{"formula": "monoclinic SnAu2SbBi2", "sg": "#8", "case": "at 1 gigapascals", "xc": "PET-OMAD-S (machine-learned potential)", "remark": "doubtful", "average volume per atom [Å³/atom]": 26.6}
{"formula": "monoclinic Cs2Mg2Zn6As3P3", "sg": "#5", "case": "C2 ordered phase, 73% dissimilar pairs", "xc": "HSE", "calculated VBM–CBM gap [eV]": 1.18}
{"formula": "rhombohedral NbSnPtTe6", "sg": "#146", "case": "under biaxial strain of +2% in the (0001) plane, other dimensions fixed", "xc": "HISS", "calculated VBM–CBM gap [eV]": 0.00}
{"formula": "PuCo2Si2", "sg": "Fmmm", "case": "+2.25% uniaxial strain along [100], other dimensions held", "xc": "r²SCAN", "net spin moment [μ_B/atom]": 0.02}
{"formula": "triclinic C8H10N2O6", "sg": "#1", "case": "+2.4% [100] uniaxial strain", "xc": "r²SCAN+D3(BJ)", "remark": "doubtful", "electron effective mass [m_e]": 4.87}
{"formula": "C38-type MnAlGe", "case": "-0.5% [100] uniaxial strain", "xc": "PET-OMat-S (machine-learned potential)", "strain energy [meV atom⁻¹]": 0.128, "longitudinal stress in uniaxial tension (+) or compression (−) [GPa]": -0.551}
{"formula": "orthorhombic Ni3AgCu2Al2", "sg": "#47", "case": "cell parameters taken from Pt3AgCu2Al2", "xc": "DFT-LDA", "near-Fermi-level density of states (DOS, window half-width ≈ 0.2 eV) [states/eV per atom]": 0.466}
{"formula": "trigonal Pd2Zn3", "sg": "#164", "xc": "TM", "remark": "doubtful: the cell isn't fully relaxed", "near-Fermi-level density of states (DOS, window half-width ≈ 0.2 eV) [states/eV per atom]": 0.380}
{"formula": "tetragonal PbZn3Te4", "sg": "#121", "xc": "PET-OMAD-S+D3(BJ) (machine-learned potential)", "softest optical mode frequency at q = 0 (negative if unstable) [cm-1]": 25.98}
{"formula": "orthorhombic TiGeO4", "sg": "#65", "case": "cell parameters taken from ZrGeO4", "xc": "PBE0", "calculated lowest direct band-gap energy E_dir [eV]": 3.030}
{"formula": "triclinic PdCuSn6", "sg": "#2", "xc": "PET-OMat-S (machine-learned potential)", "bulk modulus [GPa]": 55}
{"formula": "rhombohedral NaFe2BiO6", "sg": "#146", "case": "ferromagnetic (0001) sheets with alternating magnetization", "xc": "r²SCAN", "largest local spin magnetic moment μ_spin [μ_B]": 3.876, "relative energy vs. the run started from ferromagnetic order [meV per Fe atom]": 110.4}
{"formula": "tetragonal Y6Ru4ZnCd", "sg": "#123", "case": "-1.5% [001] uniaxial strain", "xc": "r²SCAN", "average volume per atom [Å³/atom]": 21.1}
{"formula": "Cd2Sn2ZnSe5", "sg": "R3m", "case": "at 3 GPa", "xc": "vdW-DF2", "near-Fermi-level density of states (DOS, window half-width ≈ 0.2 eV) [states/eV per atom]": 0.120}
{"formula": "hexagonal CePt2Zn3", "sg": "#191", "xc": "PET-OMat-S (machine-learned potential)", "polycrystalline shear modulus in the Voigt-Reuss-Hill approximation [GPa]": 38.10, "polycrystalline Young's modulus (Hill) [GPa]": 102.0, "single-crystal elastic constant C11 [GPa]": 139.6, "single-crystal elastic constant C12 [GPa]": 70.96, "single-crystal elastic constant C13 [GPa]": 87.64, "single-crystal elastic constant C33 [GPa]": 190.7}
{"formula": "monoclinic BaSr3Pt4Te4", "sg": "#12", "case": "+1% [010] uniaxial strain", "xc": "HSE", "average volume per atom [Å³/atom]": 27.2}
{"formula": "monoclinic Ba4PtPd", "sg": "#12", "xc": "GGA-PBEsol", "softest optical mode frequency at q = 0 (negative if unstable) [cm-1]": 36.75}
{"formula": "orthorhombic Fe3CoPtNi7", "sg": "#47", "xc": "GGA-PBEsol", "near-Fermi-level density of states (DOS, window half-width ≈ 0.4 eV) [states/eV per atom]": 0.850, "spin polarization around the Fermi energy [%]": -55.31, "polycrystalline shear modulus in the Voigt-Reuss-Hill approximation [GPa]": 113.1, "polycrystalline Young's modulus (Hill) [GPa]": 291.0, "largest local spin magnetic moment μ_spin [μ_B]": 2.891, "isotropic Poisson ratio (VRH)": 0.286}
{"formula": "triclinic C12H14N4O6Zn", "sg": "#2", "case": "at 0.5 gigapascals", "xc": "r²SCAN+D3(BJ)", "softest optical mode frequency at q = 0 (negative if unstable) [cm-1]": 37.18}
{"formula": "Nb3Ta5", "sg": "P4/mmm", "xc": "MACE-MPA-0 (machine-learned potential)", "polycrystalline shear modulus in the Voigt-Reuss-Hill approximation [GPa]": 25.37, "polycrystalline Young's modulus (Hill) [GPa]": 72.72, "single-crystal elastic constant C11 [GPa]": 234.8, "single-crystal elastic constant C12 [GPa]": 155.9, "single-crystal elastic constant C13 [GPa]": 154.9, "single-crystal elastic constant C33 [GPa]": 232.4}
{"formula": "LiHoO2", "sg": "R-3m", "xc": "r²SCAN", "largest local spin magnetic moment μ_spin [μ_B]": 3.899}
{"formula": "CrCoF6", "sg": "R-3", "xc": "CHGNet 0.3.0 (machine-learned potential)", "average volume per atom [Å³/atom]": 12.6}
{"formula": "orthorhombic Ge2Si11C", "sg": "#44", "xc": "r²SCAN", "maximum first-shell bond length around carbon [Å]": 2.118}
{"formula": "hexagonal InBi2", "sg": "#191", "xc": "SCAN", "near-Fermi-level density of states (DOS, window half-width ≈ 0.2 eV) [states/eV per atom]": 0.493}